Computed values

PBEsol on HSE06 geometries predicts that the complex formed by a Li substitutional on Mg and a Li substitutional on Mg in periclase (magnesium monoxide) (charge -1, spin 1/2, about C2v symmetry, nucleus: Mg with 6 O at 2.09 to 2.17 Å, 4.59 Å from the atom with the most spin, mean of 2 alike) (remark: HSE06, which gave the structure, may spread the hole too far; the isotropic part lacks core polarization) has an A<sub>iso</sub>(²⁵Mg) of 0.54 MHz and a ²⁵Mg axial hyperfine parameter b (A∥ = a + 2b) of -0.12 MHz.